formula, symmetry, theory, result
Rb2La6SnGeTe6, Fm-3m, r2SCAN+rVV10, bulk modulus K 48 GPa
Bi2NiO5, Pna21, r2SCAN+U+rVV10, mean atomic volume 12.5 Å³/atom
BaAgSb, P-6m2, r2SCAN+rVV10, elastic shear modulus 28 GPa; Young's modulus of elasticity 69 GPa
C3S2, Cmce, derived from diffusion Monte Carlo on cohesion (with LDA's fixed nodes) and from the RPA on formation and cohesion (on r2SCAN's orbitals), RPA underestimation of the cohesive energy 0.37 eV per atom
Mg3B2N4, P42/n, r2SCAN, mean atomic volume 13.9 Å³/atom
YGa4N5, R3m, r2SCAN, calculated density 5.97 g/cc; formation energy ΔEcp relative to the most competing phases 152 meV/atom; cohesive energy Ec 4.70 eV per atom
ScVCoB6, Pmma, r2SCAN, elastic shear modulus 212 GPa; Young's modulus of elasticity 498 GPa
Y4As2Se3, C2/m, r2SCAN+rVV10, enthalpy of formation -2.02 eV per atom
Rh(NO2)3, R-3, derived from VASP (r2SCAN) and from the RPA on formation and cohesion (on r2SCAN's orbitals), absolute difference between the RPA and DFT formation energies 0.14 eV per atom
AgPtAuO2, P2/m, r2SCAN, mean atomic volume 13.7 Å³/atom
AuIn2Bi, P-3m1, r2SCAN+rVV10, bulk modulus K 64 GPa
LaPtAu, P-62m, r2SCAN, calculated density 12.97 g/cc; cohesive energy Ec 5.27 eV per atom; density of states at the Fermi energy 0.529 per eV per atom